According to Boltzmann equation in r2SCAN, double perovskite NiMnSc2O6 has a proportion of the phonon thermal conductivity due to interband tunnelling at room temperature in r2SCAN of 15.42 % and a mode-averaged phonon linewidth normalized by frequency at room temperature with the r2SCAN meta-GGA of 2.8 %.
At the Boltzmann equation in r2SCAN level, tetragonal CaZnF4 [I41/a, No. 88] shows a proportion of the phonon thermal conductivity due to interband tunnelling at room temperature in r2SCAN of 28.58 %, a max-to-min anisotropy ratio of the phonon thermal conductivity at room temperature from r²SCAN BTE calculations of 1.37, a minimum over directions of the lattice thermal conductivity κ_l at room temperature from r2SCAN Boltzmann transport of 1.71 W/(m·K), a mode-averaged phonon linewidth normalized by frequency at room temperature with the r2SCAN meta-GGA of 6.3 % and an orientation-averaged phonon thermal conductivity at room temperature from r²SCAN Boltzmann transport calculations of 2.13 W/(m·K).
According to Boltzmann equation in r2SCAN, orthorhombic magnesium germanium nitride has a proportion of the phonon thermal conductivity due to interband tunnelling at room temperature in r2SCAN of 0.40 %, a max-to-min anisotropy ratio of the phonon thermal conductivity at room temperature from r²SCAN BTE calculations of 1.08, a minimum over directions of the lattice thermal conductivity κ_l at room temperature from r2SCAN Boltzmann transport of 62.58 W/(m·K), a mode-averaged phonon linewidth normalized by frequency at room temperature with the r2SCAN meta-GGA of 0.4 % and an orientation-averaged phonon thermal conductivity at room temperature from r²SCAN Boltzmann transport calculations of 65.40 W/(m·K).
According to Boltzmann equation in r2SCAN, tetragonal Ba3Zr2O7 [I4/mmm, No. 139] has a proportion of the phonon thermal conductivity due to interband tunnelling at room temperature in r2SCAN of 14.08 %, a max-to-min anisotropy ratio of the phonon thermal conductivity at room temperature from r²SCAN BTE calculations of 1.89, a minimum over directions of the lattice thermal conductivity κ_l at room temperature from r2SCAN Boltzmann transport of 1.97 W/(m·K), a mode-averaged phonon linewidth normalized by frequency at room temperature with the r2SCAN meta-GGA of 4.4 % and an orientation-averaged phonon thermal conductivity at room temperature from r²SCAN Boltzmann transport calculations of 3.13 W/(m·K).
At the Boltzmann equation in r2SCAN level, trigonal BaSr2O3 [P-3m1, No. 164] shows a proportion of the phonon thermal conductivity due to interband tunnelling at room temperature in r2SCAN of 6.23 %, a max-to-min anisotropy ratio of the phonon thermal conductivity at room temperature from r²SCAN BTE calculations of 1.02, a minimum over directions of the lattice thermal conductivity κ_l at room temperature from r2SCAN Boltzmann transport of 4.15 W/(m·K), a mode-averaged phonon linewidth normalized by frequency at room temperature with the r2SCAN meta-GGA of 3.8 % and an orientation-averaged phonon thermal conductivity at room temperature from r²SCAN Boltzmann transport calculations of 4.21 W/(m·K).
According to Boltzmann equation in r2SCAN, monoclinic YAl3N4 [Cm, No. 8] has a proportion of the phonon thermal conductivity due to interband tunnelling at room temperature in r2SCAN of 0.44 %, a max-to-min anisotropy ratio of the phonon thermal conductivity at room temperature from r²SCAN BTE calculations of 2.26, a minimum over directions of the lattice thermal conductivity κ_l at room temperature from r2SCAN Boltzmann transport of 19.60 W/(m·K), a mode-averaged phonon linewidth normalized by frequency at room temperature with the r2SCAN meta-GGA of 0.6 % and an orientation-averaged phonon thermal conductivity at room temperature from r²SCAN Boltzmann transport calculations of 29.34 W/(m·K).
At the Boltzmann equation in r2SCAN level, tetragonal GdZnAsO [P4/nmm, No. 129] shows a proportion of the phonon thermal conductivity due to interband tunnelling at room temperature in r2SCAN of 2.16 % and a mode-averaged phonon linewidth normalized by frequency at room temperature with the r2SCAN meta-GGA of 2.0 %.
According to Boltzmann equation in r2SCAN, cubic Sr6HfO8 [Fm-3m, No. 225] has a proportion of the phonon thermal conductivity due to interband tunnelling at room temperature in r2SCAN of 6.80 %, a max-to-min anisotropy ratio of the phonon thermal conductivity at room temperature from r²SCAN BTE calculations of 1.00, a minimum over directions of the lattice thermal conductivity κ_l at room temperature from r2SCAN Boltzmann transport of 4.83 W/(m·K), a mode-averaged phonon linewidth normalized by frequency at room temperature with the r2SCAN meta-GGA of 2.7 % and an orientation-averaged phonon thermal conductivity at room temperature from r²SCAN Boltzmann transport calculations of 4.83 W/(m·K).